At the DFT (PBEsol) level, Rb2CuTlF6 in Fm-3m shows a density of states within about 0.2 eV of the Fermi level of 0.272 states/eV per atom, a spin polarisation near the Fermi level of -71.00 % and a largest spin moment on one atom of 0.283 μB. At the r2SCAN meta-GGA level, tetragonal BaMgCu$_5$P$_2$ in P4/mmm, no. 123 (remark: doubtful) shows a density of states within about 0.2 eV of the Fermi level of 0.222 states/eV per atom. At the optB86b-vdW level, tetragonal Ti$_2$Mn$_2$VFeAl$_2$ in P-4m2, no. 115 (remark: doubtful) shows a density of states within about 0.2 eV of the Fermi level of 1.198 states/eV per atom, a spin polarisation near the Fermi level of 8.30 % and a largest spin moment on one atom of 2.360 μB. At the WC level, L12 PdCu3 in Pm-3m shows a density of states within about 0.2 eV of the Fermi level of 0.389 states/eV per atom and a mean Fermi velocity of 6.829 10⁵ m/s. According to rVV10, hexagonal Hf$_4$C$_2$TeSe in P-6m2, no. 187 has a density of states within about 0.2 eV of the Fermi level of 0.196 states/eV per atom. At the WC level, MnSn2 in I4/mcm (+2.4% uniaxial strain along [001]) shows a density of states within about 0.2 eV of the Fermi level of 0.568 states/eV per atom, a spin polarisation near the Fermi level of -32.63 %, a largest spin moment on one atom of 2.181 μB, a magnetocrystalline anisotropy (positive for an easy axis) of -0.136 meV/atom, a magnetocrystalline anisotropy per volume (positive for an easy axis) of -1.142 MJ/m³ and an orbital moment of the most magnetic element of 0.047 μB. When unstrained MnSn2 (I4/mcm) is measured, the ordered moment is 2.33 μB (for Mn). At the vdW-DF-cx level, hexagonal TaPt$_5$ in P-62m, no. 189 (in the unit cell of TaAu$_5$) shows a density of states within about 0.2 eV of the Fermi level of 0.916 states/eV per atom. At the DFT (PBEsol) level, monoclinic WNb$_2$Ge$_2$Si$_4$ in C2/m, no. 12 (+2% [001] uniaxial strain) shows a density of states within about 0.2 eV of the Fermi level of 0.276 states/eV per atom, an energy relative to the unstrained cell of 6.374 meV/atom and a uniaxial stress, positive in tension of 6.878 GPa.